Calculated properties

Crystal; Space group; Case; Functional; Remark; Result; experimental value
Li4SeO5; C2/c, #15; (001) surface plane, slab thickness = 15.5 Å; HSE06; -; IP 6.6 eV; -
lead(II) selenide (PbSe); P6_3/mmc, #194; (10-10) surface plane, slab thickness = 7.3 Å; HSE06; -; electron affinity 4.1 eV; PbSe (Fm-3m): electron affinity = 4.2 eV
D019 Ti3Sn; P6_3/mmc, #194; substitutional Cd on the Sn site (Cd_Sn), 1 of 6 replaced; HSE06; doubtful: it includes the strain energy of another functional's geometry; energy of substitution 1.4 eV; -
K2TlFeO4; I-4, #82; -; r2SCAN50; not the ground state; "computed largest gap near EF 5.434 eV; computed HOMO-LUMO energy gap ΔEHL 5.434 eV; maximum spin magnetic moment on a single atom 4.308 μ_B"; -